First-principles data

Compound & Space group & Case & Functional & Result & experiment \\
\hline
Lu₄B₂O₉ & P2₁/c, monoclinic & - & r2SCAN meta-GGA & total magnetic moment per atom 0.00 Bohr magnetons per atom & - \\
RbVN₂ (rubidium vanadium nitride) & I-42d, tetragonal & - & DFT (PBE) & theoretical density 3.88 g/cm³; decomposition energy ΔEd (compound minus competing phases) -129 meV per atom; atomization energy per atom 4.93 eV/atom & - \\
Ni9Al2O12 & C2/m & double counting: following, kelvin: 600 & PBEsol+DMFT at 600 K & share of the density of states projected onto magnetic ions at the poorer gap edge in dynamical mean-field theory (0 if there is no gap or a wide band sets it) 0.0 % & - \\
CsRbO & F-43m & - & r2SCAN+rVV10 & total magnetic moment per atom 0.00 Bohr magnetons per atom & - \\
CuMnO(SO₄) & C2/m, monoclinic & - & r2SCAN meta-GGA & theoretical density 4.20 g/cm³; decomposition energy ΔEd (compound minus competing phases) 73 meV per atom; atomization energy per atom 4.45 eV/atom & - \\
SiPN & Pnma, orthorhombic & - & HSEsol & total magnetic moment per atom 0.00 Bohr magnetons per atom & - \\
CdFe₂O₄ (cadmium iron oxide) & R3m, rhombohedral & - & r2SCAN meta-GGA & maximum on-site magnetic moment 3.84 μ_B; magnetization 0.71 T; energy of the lowest non-ferromagnetic order relative to the ferromagnetic state -152 meV per magnetic atom & - \\
TiHgB (titanium mercury boride) & P-3m1, trigonal & - & DFT (PBE) & total magnetic moment per atom 0.00 Bohr magnetons per atom & - \\
TiO₂ (titanium oxide) & Imma, orthorhombic & - & HSE06 hybrid DFT & E_f -3.16 eV/atom & TiO2 (rutile, P42/mnm): formation enthalpy -944 kJ/mol, or -3.2613 eV/atom (298.15 K) \\
2H-CuInO₂ & - & - & r2SCAN meta-GGA & total magnetic moment per atom 0.00 Bohr magnetons per atom & - \\
CaNiSi₂O₆ & C2/c, monoclinic & - & DFT (PBE) & total magnetic moment per atom 0.00 Bohr magnetons per atom & - \\
CsFeVO4 & I-4 & - & DFT (PBE) & maximum on-site magnetic moment 3.12 μ_B; magnetization 0.32 T; absolute value of the spin polarization at EF 100 %; energy of the lowest non-ferromagnetic order relative to the ferromagnetic state 38 meV per magnetic atom & - \\